{"formula": "Sc2Ni2Sn", "sg": "P4/mbm", "case": "r2SCAN-optimized geometry", "xc": "HSE06 + Boltzmann transport with a constant relaxation time", "remark": "the same calculation in r2SCAN missed its lab check on Hall coefficients for a constant mean free path; the mean Hall coefficient's sign depends on the scattering that is assumed; so anisotropic that a polycrystal's value can lie far from the mean", "ordinary low-field Hall coefficient RH for B ∥ a at 295 K (negative for electrons) [×10⁻¹⁰ m³/C]": 1.93, "low-field ordinary RH (295 K, H ∥ c) [×10⁻¹⁰ m³/C]": -5.53, "ordinary RH at 295 K (low-field limit, directional average, negative if electron-like) [×10⁻¹⁰ m³/C]": -0.555}
{"formula": "La5RuPb3", "sg": "P6_3/mcm", "case": "r2SCAN-optimized geometry", "xc": "LAK + Boltzmann transport with a constant mean free path", "remark": "the same calculation in r2SCAN missed its lab check; the mean Hall coefficient's sign depends on the scattering that is assumed; so anisotropic that a polycrystal's value can lie far from the mean", "ordinary low-field Hall coefficient RH for B ∥ a at 295 K (negative for electrons) [×10⁻¹⁰ m³/C]": -0.331, "low-field ordinary RH (295 K, H ∥ c) [×10⁻¹⁰ m³/C]": 11.4, "ordinary RH at 295 K (low-field limit, directional average, negative if electron-like) [×10⁻¹⁰ m³/C]": 3.58}
{"formula": "orthorhombic CoSb2", "case": "structure optimized with r2SCAN, axes chosen so that b > a > c", "xc": "r2SCAN + SOC + Boltzmann transport with a constant relaxation time", "remark": "the same calculation in r2SCAN missed its lab check on Hall coefficients for a constant mean free path; a component's sign depends on the scattering that is assumed; so anisotropic that a polycrystal's value can lie far from the mean", "ordinary low-field Hall coefficient RH for B ∥ a at 295 K (negative for electrons) [×10⁻¹⁰ m³/C]": -1.76, "low-field Hall coefficient R0 for H ∥ b at T = 295 K [×10⁻¹⁰ m³/C]": -1.81, "low-field ordinary RH (295 K, H ∥ c) [×10⁻¹⁰ m³/C]": 7.07, "ordinary RH at 295 K (low-field limit, directional average, negative if electron-like) [×10⁻¹⁰ m³/C]": 1.17}
{"formula": "Li8Pb3", "sg": "R-3m", "case": "r2SCAN-optimized geometry", "xc": "r2SCAN + Boltzmann transport with a constant relaxation time", "remark": "this method missed its lab check on Hall coefficients for a constant mean free path; so anisotropic that a polycrystal's value can lie far from the mean", "ordinary low-field Hall coefficient RH for B ∥ a at 295 K (negative for electrons) [×10⁻¹⁰ m³/C]": -1.02, "low-field ordinary RH (295 K, H ∥ c) [×10⁻¹⁰ m³/C]": 3.03, "ordinary RH at 295 K (low-field limit, directional average, negative if electron-like) [×10⁻¹⁰ m³/C]": 0.334}
{"formula": "Pt5TlSi", "sg": "P4/mmm", "case": "r2SCAN structure", "xc": "r2SCAN + Boltzmann transport with a constant relaxation time", "remark": "this method missed its lab check on Hall coefficients for a constant mean free path", "ordinary low-field Hall coefficient RH for B ∥ a at 295 K (negative for electrons) [×10⁻¹⁰ m³/C]": 5.25, "low-field ordinary RH (295 K, H ∥ c) [×10⁻¹⁰ m³/C]": 2.10, "ordinary RH at 295 K (low-field limit, directional average, negative if electron-like) [×10⁻¹⁰ m³/C]": 4.20}
{"formula": "C15 YIr2", "sg": "Fd-3m", "case": "r2SCAN structure", "xc": "HSE06 + Boltzmann transport with a constant mean free path", "remark": "the same calculation in r2SCAN missed its lab check; the mean Hall coefficient's sign depends on the scattering that is assumed", "ordinary low-field Hall coefficient RH at 295 K (negative for electrons) [×10⁻¹⁰ m³/C]": 6.29}
{"formula": "ε-Ti2N", "sg": "P42/mnm", "case": "r2SCAN structure", "xc": "LAK + Boltzmann transport with a constant mean free path", "remark": "the same calculation in r2SCAN missed its lab check; so anisotropic that a polycrystal's value can lie far from the mean", "ordinary low-field Hall coefficient RH for B ∥ a at 295 K (negative for electrons) [×10⁻¹⁰ m³/C]": -2.50, "low-field ordinary RH (295 K, H ∥ c) [×10⁻¹⁰ m³/C]": 12.5, "ordinary RH at 295 K (low-field limit, directional average, negative if electron-like) [×10⁻¹⁰ m³/C]": 2.49}
{"formula": "tetragonal Mo2B", "sg": "I4/mcm", "case": "r2SCAN structure", "xc": "r2SCAN + Boltzmann transport with a constant relaxation time", "remark": "this method missed its lab check on Hall coefficients for a constant mean free path; the lattice has imaginary phonons at 295 K in one or more functionals", "ordinary low-field Hall coefficient RH for B ∥ a at 295 K (negative for electrons) [×10⁻¹⁰ m³/C]": -2.04, "low-field ordinary RH (295 K, H ∥ c) [×10⁻¹⁰ m³/C]": -1.45, "ordinary RH at 295 K (low-field limit, directional average, negative if electron-like) [×10⁻¹⁰ m³/C]": -1.85}
{"formula": "LaTiGe3", "sg": "P6_3/mmc", "case": "r2SCAN-optimized geometry", "xc": "r2SCAN + Boltzmann transport with a constant mean free path", "remark": "this method missed its lab check; a component's sign depends on the scattering that is assumed", "ordinary low-field Hall coefficient RH for B ∥ a at 295 K (negative for electrons) [×10⁻¹⁰ m³/C]": -3.71, "low-field ordinary RH (295 K, H ∥ c) [×10⁻¹⁰ m³/C]": -7.91, "ordinary RH at 295 K (low-field limit, directional average, negative if electron-like) [×10⁻¹⁰ m³/C]": -5.11}
{"formula": "YPt2Si2", "sg": "P4/nmm", "case": "r2SCAN-optimized geometry", "xc": "r2SCAN + SOC + Boltzmann transport with a constant mean free path", "remark": "the same calculation in r2SCAN missed its lab check", "ordinary low-field Hall coefficient RH for B ∥ a at 295 K (negative for electrons) [×10⁻¹⁰ m³/C]": -0.579, "low-field ordinary RH (295 K, H ∥ c) [×10⁻¹⁰ m³/C]": 0.520, "ordinary RH at 295 K (low-field limit, directional average, negative if electron-like) [×10⁻¹⁰ m³/C]": -0.212}
{"formula": "LuOsB2", "sg": "Pnma", "case": "r2SCAN structure, axes b < a < c", "xc": "r2SCAN + Boltzmann transport with a constant mean free path", "remark": "this method missed its lab check; a component's sign depends on the scattering that is assumed; the bands' parts of the mean Hall coefficient nearly cancel, so unequal scattering could change even its sign", "ordinary low-field Hall coefficient RH for B ∥ a at 295 K (negative for electrons) [×10⁻¹⁰ m³/C]": -10.5, "low-field Hall coefficient R0 for H ∥ b at T = 295 K [×10⁻¹⁰ m³/C]": 5.00, "low-field ordinary RH (295 K, H ∥ c) [×10⁻¹⁰ m³/C]": -0.095, "ordinary RH at 295 K (low-field limit, directional average, negative if electron-like) [×10⁻¹⁰ m³/C]": -1.85}
{"formula": "YNiIn2", "sg": "Cmcm", "case": "geometry optimized at the r²SCAN level, axis convention a < c < b", "xc": "HSE06 + Boltzmann transport with a constant mean free path", "remark": "the same calculation in r2SCAN missed its lab check", "ordinary low-field Hall coefficient RH for B ∥ a at 295 K (negative for electrons) [×10⁻¹⁰ m³/C]": 2.93, "low-field Hall coefficient R0 for H ∥ b at T = 295 K [×10⁻¹⁰ m³/C]": 4.98, "low-field ordinary RH (295 K, H ∥ c) [×10⁻¹⁰ m³/C]": 2.86, "ordinary RH at 295 K (low-field limit, directional average, negative if electron-like) [×10⁻¹⁰ m³/C]": 3.59}
{"formula": "YB12", "sg": "Fm-3m", "case": "r2SCAN structure", "xc": "r2SCAN + SOC + Boltzmann transport with a constant mean free path", "remark": "the same calculation in r2SCAN missed its lab check", "ordinary low-field Hall coefficient RH at 295 K (negative for electrons) [×10⁻¹⁰ m³/C]": -4.75}
{"formula": "Zr6PtSb2", "sg": "P-62m", "case": "r2SCAN-optimized geometry", "xc": "PBEsol + Boltzmann transport with a constant mean free path", "remark": "the same calculation in r2SCAN missed its lab check; so anisotropic that a polycrystal's value can lie far from the mean", "ordinary low-field Hall coefficient RH for B ∥ a at 295 K (negative for electrons) [×10⁻¹⁰ m³/C]": -0.544, "low-field ordinary RH (295 K, H ∥ c) [×10⁻¹⁰ m³/C]": 20.1, "ordinary RH at 295 K (low-field limit, directional average, negative if electron-like) [×10⁻¹⁰ m³/C]": 6.33}
{"formula": "half-Heusler MgPdSb", "xc": "PBEsol + Boltzmann transport with electron-phonon scattering", "remark": "the same calculation in r2SCAN missed its lab check on Hall coefficients for a constant mean free path", "ordinary low-field Hall coefficient RH at 295 K (negative for electrons) [×10⁻¹⁰ m³/C]": 1.84, "phonon-limited μH(295 K) [cm²/Vs]": 19}
{"formula": "Sc5Rh2In4", "sg": "Pbam", "case": "structure optimized with r2SCAN, axes chosen so that b > a > c", "xc": "HSE06 + Boltzmann transport with a constant mean free path", "remark": "the same calculation in r2SCAN missed its lab check; a component's sign depends on the scattering that is assumed; so anisotropic that a polycrystal's value can lie far from the mean", "ordinary low-field Hall coefficient RH for B ∥ a at 295 K (negative for electrons) [×10⁻¹⁰ m³/C]": 1.65, "low-field Hall coefficient R0 for H ∥ b at T = 295 K [×10⁻¹⁰ m³/C]": 0.545, "low-field ordinary RH (295 K, H ∥ c) [×10⁻¹⁰ m³/C]": -3.43, "ordinary RH at 295 K (low-field limit, directional average, negative if electron-like) [×10⁻¹⁰ m³/C]": -0.412}
{"formula": "B20 RhSi", "sg": "P2_13", "case": "r2SCAN-optimized geometry", "xc": "PBEsol + Boltzmann transport with a constant mean free path", "remark": "the same calculation in r2SCAN missed its lab check; the mean Hall coefficient's sign depends on the scattering that is assumed", "ordinary low-field Hall coefficient RH at 295 K (negative for electrons) [×10⁻¹⁰ m³/C]": 3.94}
{"formula": "α-ZrSb2", "case": "structure optimized with r2SCAN, axes chosen so that b > a > c", "xc": "HSE06 + Boltzmann transport with a constant mean free path", "remark": "the same calculation in r2SCAN missed its lab check; the mean Hall coefficient's sign depends on the scattering that is assumed; so anisotropic that a polycrystal's value can lie far from the mean", "ordinary low-field Hall coefficient RH for B ∥ a at 295 K (negative for electrons) [×10⁻¹⁰ m³/C]": 43.7, "low-field Hall coefficient R0 for H ∥ b at T = 295 K [×10⁻¹⁰ m³/C]": 27.4, "low-field ordinary RH (295 K, H ∥ c) [×10⁻¹⁰ m³/C]": -42.7, "ordinary RH at 295 K (low-field limit, directional average, negative if electron-like) [×10⁻¹⁰ m³/C]": 9.50}
{"formula": "RhSn", "sg": "P213", "case": "r2SCAN structure", "xc": "PBEsol + Boltzmann transport with a constant relaxation time", "remark": "the same calculation in r2SCAN missed its lab check on Hall coefficients for a constant mean free path; the mean Hall coefficient's sign depends on the scattering that is assumed", "ordinary low-field Hall coefficient RH at 295 K (negative for electrons) [×10⁻¹⁰ m³/C]": 12.7}
{"formula": "HfSb", "sg": "P213", "case": "r2SCAN structure", "xc": "r2SCAN + SOC + Boltzmann transport with a constant mean free path", "remark": "the same calculation in r2SCAN missed its lab check; the mean Hall coefficient's sign depends on the scattering that is assumed", "ordinary low-field Hall coefficient RH at 295 K (negative for electrons) [×10⁻¹⁰ m³/C]": 0.668}
{"formula": "La4Pb3", "sg": "I-43d", "case": "r2SCAN-optimized geometry", "xc": "LAK + Boltzmann transport with a constant relaxation time", "remark": "the same calculation in r2SCAN missed its lab check on Hall coefficients for a constant mean free path; its Fermi surface is small, so slight doping could change this greatly; it has a gap, or nearly one, in some functional, so may be no metal; the mean Hall coefficient's sign depends on the scattering that is assumed", "ordinary low-field Hall coefficient RH at 295 K (negative for electrons) [×10⁻¹⁰ m³/C]": 351}
{"formula": "Li2Ta3N5", "sg": "C2/m", "case": "crystal structure from r²SCAN, cell edges b, c, a in order of increasing length", "xc": "r2SCAN + Boltzmann transport with a constant relaxation time", "remark": "this method missed its lab check on Hall coefficients for a constant mean free path; so anisotropic that a polycrystal's value can lie far from the mean", "ordinary RH at 295 K (low-field limit, directional average, negative if electron-like) [×10⁻¹⁰ m³/C]": -3.06}
{"formula": "D0a NbNi3", "case": "geometry optimized at the r²SCAN level, axis convention a < c < b", "xc": "HSE06 + Boltzmann transport with a constant relaxation time", "remark": "the same calculation in r2SCAN missed its lab check on Hall coefficients for a constant mean free path; a component's sign depends on the scattering that is assumed; so anisotropic that a polycrystal's value can lie far from the mean", "ordinary low-field Hall coefficient RH for B ∥ a at 295 K (negative for electrons) [×10⁻¹⁰ m³/C]": 6.23, "low-field Hall coefficient R0 for H ∥ b at T = 295 K [×10⁻¹⁰ m³/C]": 3.45, "low-field ordinary RH (295 K, H ∥ c) [×10⁻¹⁰ m³/C]": 2.02, "ordinary RH at 295 K (low-field limit, directional average, negative if electron-like) [×10⁻¹⁰ m³/C]": 3.90}
{"formula": "La11Ni4In9", "sg": "Cmmm", "case": "structure optimized with r2SCAN, axes chosen so that b > a > c", "xc": "r2SCAN + Boltzmann transport with a constant mean free path", "remark": "this method missed its lab check; the mean Hall coefficient's sign depends on the scattering that is assumed; may not be converged; the bands' parts of the mean Hall coefficient nearly cancel, so unequal scattering could change even its sign; so anisotropic that a polycrystal's value can lie far from the mean", "ordinary low-field Hall coefficient RH for B ∥ a at 295 K (negative for electrons) [×10⁻¹⁰ m³/C]": -0.221, "low-field Hall coefficient R0 for H ∥ b at T = 295 K [×10⁻¹⁰ m³/C]": -2.27, "low-field ordinary RH (295 K, H ∥ c) [×10⁻¹⁰ m³/C]": 14.1, "ordinary RH at 295 K (low-field limit, directional average, negative if electron-like) [×10⁻¹⁰ m³/C]": 3.88}